Calculations on NaMgAsI$_{6}$ (space group P312) with AM05 (remark: doubtful: it includes the strain energy of another functional's geometry) yield a formation energy from the elements of -0.90 eV per atom.